Computed values

Formula; Case; Theory; Remark; Result
surface reaction NH2N_ads → NHN_ads + H_ads on single-crystal Mo(321); -; r2SCAN+rVV10//rev-vdW-DF2; the same calculation in rev-vdW-DF2 missed its lab check; activation barrier from the adsorbed reactant 1.15 eV
surface reaction CHCHCHC(CH)CHC_ads → CCHCHC(CH)CHC_ads + H_ads on single-crystal Rh(111); -; r2SCAN+rVV10//rev-vdW-DF2; "the same calculation in rev-vdW-DF2 missed its lab check; the slab's lower magnetic state isn't used"; activation barrier from the adsorbed reactant 0.41 eV
reaction Ru(EtCp)2* → Ru(cyclo[C(CHCH3)CHCHCHCH])(EtCp)* + H* on Ru(0001) precovered with 10.1 H per nm²; 1.59 nm² cell; r2SCAN+rVV10//rev-vdW-DF2; "the same calculation in rev-vdW-DF2 missed its lab check on clean surfaces' barriers; the search may have missed a lower arrangement of the layer"; "activation barrier from the adsorbed reactant 0.47 eV; energy of the transition state less that on the clean surface, both relative to the gas 0.32 eV"
reaction chain-C6* → CCCC* + C2* on Al-terminated γ-TiAl(110); chain-C6: a chain of bare carbon atoms; RPBE//rev-vdW-DF2; -; activation barrier from the adsorbed reactant 1.15 eV
the reaction cyclo[CCCH2CH2CCH(O)CH2CH2]* → cyclo[CCCH2CH2CH(O)CCHCH2]* + H* on Ir(211); -; RPBE//rev-vdW-DF2; -; activation barrier from the adsorbed reactant 0.48 eV